Within PBE+D3(BJ), Ti₂N₂FBr (No. 25) (remark: doubtful) is found to have an electron band mass of 0.39 m₀.

A sheet of WSSe was studied in DFT-PBE (remark: doubtful), where its ionization potential equals 5.77 eV.